First-principles data

Calculations on Si4CSn2Ge in P1 (Cm order with 33% unlike pairs) with DFT (r2SCAN) yield an atomic volume of 20.6 Å³ per atom.
With DFT-LDA, we obtain for CrZn in Pm-3m a net magnetization of 0.00 μ_B/atom.
With DFT (PBEsol), we obtain for rock-salt LuBi in Fm-3m (-0.5% uniaxial strain along [001]) a lowest ω_opt(Γ) (< 0 if imaginary) of 119.9 cm⁻¹.
With MACE-MPA-0 (machine-learned potential), we obtain for LiHf3O6 in Cm (remark: without LO-TO splitting) a highest-frequency Γ mode without LO–TO splitting of 513 cm⁻¹.
With DFT (r2SCAN), we obtain for CaIrNi in Imma a heat of formation of -0.40 eV per atom.
With DFT (PBEsol), we obtain for Y6As2SbBi3 in C2/m an electronic DOS in a window of about ±0.4 eV centered on the Fermi energy of 0.188 states/eV per atom.
Calculations on Sr3GeO in Pnma (-2.4% uniaxial strain along [010]) with DFT (r2SCAN) yield an energy difference ΔE with respect to the unstrained lattice of 4.521 meV atom⁻¹ and a tension-positive uniaxial stress of -2.311 GPa.
With DFT (PBEsol), we obtain for Ti3Ir2Cu2Al in Pmm2 an atomic volume of 14.4 Å³ per atom.